DFT results

Crystal & Space group & Method & Remark & Energy of mixing from MnAg3S4 and MnAu3S4 in the I-42m structure [meV/atom] \\
\hline
tetragonal MnAg$_2$AuS$_4$ & I$\bar{4}$2m & DFT-HSE06 & doubtful: the cell and its end members may not have kept one structure & -10.04 \\